First-principles data

With TM, we obtain for Fe2GdSi2 [I4/mmm, tetragonal] an average volume per atom of 15 Å3/atom.
With HSE, we obtain for Ca6Se8Zr [Fm-3m, cubic] (+2.4% biaxial (111) strain at constant perpendicular cell length) a theoretical lowest direct bandgap of 2.577 eV.
With GGA-PBEsol, we obtain for Mo4TaTiW2 [P4/mmm, tetragonal] a D(E) averaged from about 0.2 eV below to about 0.2 eV above EF of 0.559 states/eV per atom, a G_VRH of 109.3 GPa, a Young's modulus (Voigt–Reuss–Hill average) of 287.9 GPa, a c11 of 400.0 GPa, a c12 of 214.5 GPa and a c13 of 168.2 GPa.
Calculations on CN2NbV2 [Amm2, orthorhombic] (using the NbMo2CN2 cell parameters) with DFT-LDA yield a D(E) averaged from about 0.2 eV below to about 0.2 eV above EF of 0.645 states/eV per atom.
With PBEsol+U, we obtain for EuSi2 (europium disilicide) [P6/mmm, hexagonal] (remark: not the ground state; doubtful: differences from other cells or methods may come from unequal k-meshes, smearings or other settings) a lowest zone-center optical phonon frequency (negative if imaginary) of 27.74 1/cm.
With GGA-PBEsol, we obtain for V5Au [Cmmm] a lowest zone-center optical phonon frequency (negative if imaginary) of 116.0 1/cm.
With PET-OMat-S (machine-learned potential), we obtain for Ga2PSb [C2/m, monoclinic] an E_f of 0.0 eV per atom.
With HSE, we obtain for In2LiPtTi2 [P-6m2, hexagonal] a theoretical Eg of 0.0 eV.